formula, case, theory, remark, 0/-1 trap level above the silicon valence band edge [eV]
Si(110) with a SiO2 interlayer beneath HfO2, "Si dangling bond (backed by three Si, a centre of the Pb family) near the interface, depth 0.9 Å in the Si, upper (110) face against SiO2, interface 1", HISS, one site in one model; one charge is only metastable; the same calculation in HSE06 failed its lab check, 1.59